First-principles data

gas-phase dissociative ionization e⁻ + HfCp(OH)3 → Hf(OH)3⁺ + Cp + 2 e⁻ / r2SCAN-D4//ωB97X-D3(BJ) (remark: not checked against measurements) / thermodynamic threshold (T = 0 K): 10.41 eV
AlH2(Me-amd) adsorbed on Ru(0001), Me-amd: N,N'-dimethylacetamidinate / detailed balance with unit sticking on r2SCAN+rVV10//rev-vdW-DF2 (remark: the same calculation in rev-vdW-DF2 missed its lab check on binding energies; some starts fell apart, so it may be short-lived) / log10 k_des(200 °C) in s⁻¹: -25.4 / log10 k_des(300 °C) in s⁻¹: -18.0 / log10 k_des(400 °C) in s⁻¹: -12.8
gaseous RhBr4, name: rhodium tetrabromide / ωB97X-D3(BJ) / shortest Rh–Br bond length (central atom to ligand): 2.293 Å / center-to-ligand d_max(Rh–Br): 2.329 Å / Br-Rh-Br bond angle (min.): 99 deg / widest Br–Rh–Br angle: 143 deg
amorphous multicomponent oxide with In, Ga and Zn cations in a mole ratio of 4:1:1, O atom (bonded to 3 In and 1 Zn; 3.12 Å from the defect) at an O vacancy (charge 0; the missing O was bonded to 4 In; nearest metals In at 1.6 Å, In at 2.0 Å, In at 2.2 Å, In at 2.6 Å and Ga at 3.7 Å) / r²SCAN (remark: such values missed their lab check; a learned potential made the glass; it may ionize in a larger cell) / ¹⁷O quadrupolar coupling constant C_Q: 2.41 MHz / EFG tensor asymmetry: 0.42
the reaction SiHN(CH3)2* → SiN(CH3)2* + H* on Co/Si-terminated CoSi(100) / optB88-vdW//rev-vdW-DF2 (remark: the same calculation in rev-vdW-DF2 missed its lab check) / forward activation barrier from the adsorbed reactant: 0.38 eV
wurtzite Al0.67Sc0.33N with Hf on 2.08% of the cation sites and C on 2.08% of the anion sites, stress-free, one quasi-random Al31Sc16HfCN47 cell, single domain / r2SCAN+rVV10 / frozen-ion piezoelectric constant e33: -0.48 C/m2 / internal-strain term of e33: 3.23 C/m2 / clamped-ion C33: 359 GPa
molecule of O₂ occupying an interstice of the amorphous InGaZnO₄ network, at a site beside a void where it rests at charge 0 as a triplet O2 molecule, with O bonded to Zn at 2.47 Å, and O bonded to In at 2.52 Å, In at 2.59 Å, Fermi level at the conduction band minimum, against O2 gas / r²SCAN (remark: a learned potential made the glass; not checked against measurements, and a related check on crystals missed; without dispersion; one site in one model) / formation energy at charge 0: 0.78 eV / formation energy at charge -1: 0.10 eV / formation energy at charge -2: -0.25 eV
Pd₅InP (#123), r2SCAN-relaxed structure / HSE06 + Boltzmann transport with a constant mean free path (remark: not checked against measurements) / transverse ordinary magnetoresistance Δρ/ρ0 (three-axis mean, B × mean free path = 100 T·nm): 1.0 % / transverse ordinary magnetoresistance Δρ/ρ0 (three-axis mean, B × mean free path = 1000 T·nm): 39 % / orbital Δρ∥/ρ0 averaged over three axes at Bℓ = 100 T·nm: 0.23 % / orbital Δρ∥/ρ0 averaged over three axes at Bℓ = 1000 T·nm: 9.3 %
the gas-phase dissociative ionization e⁻ + NsBu2 → CH3CH2CHNCH(CH3)CH2CH3 + CH3⁺ + 2 e⁻, parent molecule: di-sec-butylaminyl radical / PBE0-D3(BJ)//ωB97X-D3(BJ) (remark: not checked against measurements) / thermodynamic threshold (T = 0 K): 10.91 eV
wurtzite AlN co-doped with Zn (8.33% of cation sites) and Hf (8.33% of cation sites), stress-free, Al₄₀Zn₄Hf₄N₄₈ SQS supercell, one configuration / r2SCAN+rVV10 / average Bader charge of Al: 2.50 e / average Bader charge of Zn: 1.09 e / average Bader charge of Hf: 2.33 e / average Bader charge of N: -2.37 e
Al (#225), [111] tensile deformation with full transverse and shear relaxation / RPBE / true tensile stress at 1% strain: 0.83 GPa / true tensile stress at 2.5% strain: 1.99 GPa / true tensile stress at 5% strain: 3.71 GPa / true tensile stress at 7.5% strain: 5.19 GPa / true tensile stress at 10% strain: 6.45 GPa / true tensile stress at 12.5% strain: 7.51 GPa
wurtzite AlN with Zr on 6.25% of the cation sites and compensating vacancies on 2.08% of the cation sites, (0001) film at +2% biaxial strain, one quasi-random Al44Zr3N48 cell, single domain / r2SCAN+rVV10 / frozen-ion piezoelectric constant e33: -0.31 C/m2 / internal-strain term of e33: 2.78 C/m2 / clamped-ion C33: 407 GPa
dication [Ru(C₃H₄N₂)(OH)(H₂O)₄]²⁺ in water, octahedral, doublet, ligand bound by 1 ring N, protonated at ring N; ligand, in any protonation state: pyrazole / ωB97M-V/SMD//B3LYP-D4 with no outer waters / WBI(Ru–N_ring): 0.52 / WBI(Ru–OH): 0.79 / Ru–Ow Wiberg bond index (min): 0.27 / maximum Ru–OH₂ Wiberg bond index: 0.32
the gas-phase ion-pair formation e⁻ + MoF5(NHMe) → MoF5⁻ + NHMe⁺ (rearranged) + e⁻ / B2GP-PLYP-D3(BJ)//ωB97X-D3(BJ) (remark: not checked against measurements) / thermodynamic threshold (T = 0 K): 5.13 eV
cubic BN, N-site S, q = +1 / r²SCAN / mean Bader charge per atom for 4 B atoms lying 1.8 Å from the defect center: 2.13 e / mean Bader charge per atom for 12 N atoms lying 2.6 Å from the defect center: -2.18 e
(111) face of bare copper, ordered monolayer of the carboxylic acid C11H5F17O2 (R-COOH → RCOO* + ½ H2, R = 1H,1H,2H,2H-perfluorodecyl), surface density 3.64 molecules per nm², 2 in each cell / rev-vdW-DF2 / number of gauche torsions along the tails, Ng: 0 per cell / avg. no. of bonds to substrate: 2 per molecule / average O–Cu bond length (molecule–surface): 2.00 Å
initial complex of AlF₃ with Al(CH₃)₂Cl on the gas-phase ligand-exchange pathway to AlClF₂ + Al(CH₃)₂F, multiplicity: singlet / ωB97X-D3(BJ) / Al–F distance (bond formed in the reaction): 1.82 Å / Mayer bond order of the Al–F bond formed in the reaction: 0.57
gas-phase reaction BH2N(C(CH3)(NCH3))(CH3) → CH3NC(CH3)NCH2 + BH3 / PBE0-D3(BJ) (remark: the same calculation in ωB97M-V missed its lab check on main-group barriers; the saddle lies below the separated products) / ΔH‡ at 298 K for one step: 144.4 kJ mol⁻¹ / one-step entropy of activation (298 K, 1 bar): -28 J/(mol K)
single gas-phase pair of neutral O and Hg atoms, lowest electronic state found, positive when Hg carries the partial positive charge / scalar-relativistic r2SCAN / net electric dipole at a pair distance of 1.1 Å: -0.29 D / net electric dipole at a pair distance of 1.2 Å: 0.70 D / net electric dipole at a pair distance of 1.3 Å: 1.62 D / net electric dipole at a pair distance of 1.4 Å: 2.42 D / net electric dipole at a pair distance of 1.5 Å: 3.09 D / net electric dipole at a pair distance of 1.6 Å: 3.64 D
Mo, no grain boundaries, completely diffuse surface scattering, orientation average / r2SCAN + spin-orbit coupling + a Boltzmann size-effect model / electrical resistivity as a 5 nm thin film at 295 K: 11.5 μΩ·cm / electrical resistivity as a 10 nm thin film at 295 K: 8.54 μΩ·cm / electrical resistivity as a 20 nm thin film at 295 K: 6.94 μΩ·cm / electrical resistivity as a 50 nm thin film at 295 K: 5.95 μΩ·cm
sigma-Ta2Al (P42/mnm) / rev-vdW-DF2 / ΔfH at T = 298 K within the harmonic approximation: -0.234 eV/atom
Hf (P63/mmc), H migration by the interstitial mechanism, no tunneling, in the fastest direction, nearly isotropic, under 1 bar of H2, as if the solution stayed dilute and no compound formed / RPBE + harmonic transition-state theory on rescaled r2SCAN geometries and vibrations (remark: the same calculation in r2SCAN missed its lab check on activation energies) / log₁₀[Φ/(atoms m⁻¹ s⁻¹)] at 400 °C: 17.6 / log₁₀[Φ/(atoms m⁻¹ s⁻¹)] at 800 °C: 18.3
aqueous cleavage of the Zn-O bond of Zn(OH)(H2O)2-OSn(OH)3 (a cluster model of an oxide of In, Ga, Zn or Sn, such as IGZO or ITO) by HF with H3O⁺, 3 extra explicit H2O, [preassociated etchant] = 1 M, via initial coordination of the entering group to the metal / LC-ωPBE-D3(BJ)/SMD//B3LYP-D4 (remark: this method missed its lab check; no saddle was found, so a constrained structure stands in for it; includes the metal's uptake of water; the metal may hold too few waters; forms with a further bridge, which can be much lower, were left out) / Gibbs free energy of TS3 (Zn-O bond cleavage) relative to the separated reactants at 25 °C: -112.8 kJ mol⁻¹
the gas-phase protolysis Ni(CH2CHCH2)Cp + HI → Ni(CH2CHCH2)I + CpH / transition-state theory with Eckart tunneling on ωB97M-V//ωB97X-D3(BJ) (remark: this method missed its lab check on rates) / log₁₀ reaction probability per collision (100 °C, high-pressure limit): -11.1 / log₁₀ reaction probability per collision (200 °C, high-pressure limit): -9.7 / log₁₀ reaction probability per collision (300 °C, high-pressure limit): -8.8 / log₁₀ reaction probability per collision (400 °C, high-pressure limit): -8.1
vacancy V_Mo in free-standing ML 2H-MoS₂ (4% tensile biaxial strain) / r2SCAN+rVV10 / thermodynamically stable charge state with the Fermi level at mid-gap: 0.00 e
regular zinc-oxygen bond near the interface of amorphous HfO₂ on amorphous InGaZn₄O₇, 0.2 Å into the amorphous HfO2 from interface 1, total charge 0, reaction: Zn-O + H2 → Zn-H + H-O / RPBE + transition-state theory with a kT/h prefactor (remark: one path at one site in one model; an end point may not be fully relaxed; the reactants have a lower arrangement; not checked against measurements) / log10 of the forward rate constant (s⁻¹) from the ZPE-corrected barrier at 125 °C: 9.6 / log10 of the forward rate constant (s⁻¹) from the ZPE-corrected barrier at 400 °C: 11.2
the reaction SiIOH* → SiOH* + I* on Si-terminated tetragonal WSi2(112) / optB88-vdW//rev-vdW-DF2 (remark: the same calculation in rev-vdW-DF2 missed its lab check) / forward activation barrier from the adsorbed reactant: 0.12 eV
reaction cyclo[CCCCHCH]* → CCHCHCC* on Sc/Si-terminated ScSi(010) (axes c < a < b) / harmonic transition-state theory on r2SCAN+rVV10//rev-vdW-DF2 (remark: the same calculation in rev-vdW-DF2 missed its lab check on barriers) / 200 °C forward rate constant, log10(k/s⁻¹): 1.4 / 300 °C forward rate constant, log10(k/s⁻¹): 3.5 / 400 °C forward rate constant, log10(k/s⁻¹): 4.9 / log10 of the reverse rate constant in s⁻¹ at 300 °C: 10.3
amorphous oxide of Ga and Zn in the atomic ratio 2:1, Ga atom (bonded to 4 O; 3.52 Å from the defect) at an O vacancy holding one H (charge +1; as H on metal; the missing O was bonded to 2 Ga and 1 Zn; nearest metals Ga at 1.8 Å, Zn at 2.0 Å, Ga at 2.5 Å, Zn at 3.1 Å and Ga at 3.3 Å) / r²SCAN (remark: such values missed their lab check; a learned potential made the glass) / ⁷¹Ga quadrupole coupling C_Q (eQV_zz/h): 18.5 MHz / EFG tensor asymmetry: 0.68
O_i defect in amorphous In-Ga oxide, cation ratio In:Ga = 1:5, site that forms a peroxide in charge state 0, with one O bonded to Ga at 1.88 Å and In at 2.13 Å and the other to Ga at 1.96 and 1.98 Å / r²SCAN (remark: a learned potential made the glass; not checked against measurements, and a related check on crystals missed; a single hole may be bound too weakly; one site in one model) / trap depth Ec − Et (-1/0): 1.11 eV / trap depth Ec − Et (-2/-1): 1.06 eV / trap level Et − Ev (-1/0): 0.95 eV / trap level Et − Ev (-2/-1): 1.00 eV
gaseous MoBr(CO)3⁺, triplet, cation of: bromotricarbonylmolybdenum / ωB97M-V//ωB97X-D3(BJ) / Eel(quintet) − Eel(triplet): 0.27 eV
CH₂CHC(O)CHCC* → CHCHC(O)CHCC* + H* on Rh(211) / optB88-vdW//rev-vdW-DF2 (remark: the same calculation in rev-vdW-DF2 missed its lab check) / forward activation barrier from the adsorbed reactant: 0.53 eV